[DFT (PBEsol)] CaGa2N3PSi in No. 8: θD from the mean sound velocity = 488.3 K
[DFT (PBEsol)] In2Rh2Sn in No. 164, biaxially strained by -1.5% in the (0001) plane: volume per atom = 19 Å³ per atom
[PET-OMat-S (machine-learned potential)] MgSeTeZn in No. 9: enthalpy of formation = -0.8 eV atom⁻¹
[PET-OMat-S (machine-learned potential)] GaHf2Ti in No. 123: enthalpy of formation = -0.3 eV atom⁻¹
[DFT (PBEsol)] Ag2AlBSe4 in No. 82: bulk modulus B = 72 GPa
[PET-OMAD-S (machine-learned potential)] Ir2CuAl in P4/mmm: c44 = 141.1 GPa, Poisson's ratio (Voigt–Reuss–Hill average) = 0.311, polycrystalline longitudinal sound velocity = 4.901 km/s, S-wave velocity of the polycrystalline material = 2.566 km/s, θD from the mean sound velocity = 363.6 K
[DFT (PBEsol)] AuCu2Zn5 in No. 139: density of states N(E) averaged over approximately EF ± 0.2 eV = 0.234 states/eV per atom
[DFT (PBEsol)] W2Ru5Ir in Amm2: bulk modulus B = 350 GPa
[DFT (PBEsol)] C2GaSnZr4 in No. 187: volume per atom = 17 Å³ per atom
[r²SCAN+rVV10] FeCN2 in R-3m, on the lattice of MnCN2: maximum spin magnetic moment on a single atom = 3.558 Bohr magnetons
[PET-OMAD-S (machine-learned potential)] GeLi2Se3 in No. 44: bulk modulus B = 31 GPa
[r2SCAN meta-GGA] AgNaSe4Y2 in No. 10 (remark: without LO-TO splitting): top zone-centre optical mode = 219 cm⁻¹